| formula | system | method | remark | C_Q (e²qQ/h) of ¹⁷O [MHz] | η (EFG) |
|---|---|---|---|---|---|
| amorphous InGaZnO4 (cooled at 270 K/ps) | O atom (bonded to 3 In; 4.00 Å from the defect) at an O vacancy (charge +2; the missing O was bonded to 1 In, 1 Ga and 2 Zn; nearest metals Ga at 2.2 Å, In at 2.4 Å, Zn at 2.7 Å, Zn at 2.9 Å and Ga at 3.3 Å) | DFT (r2SCAN) | such values missed their lab check; a learned potential made the glass | 3.81 | 0.18 |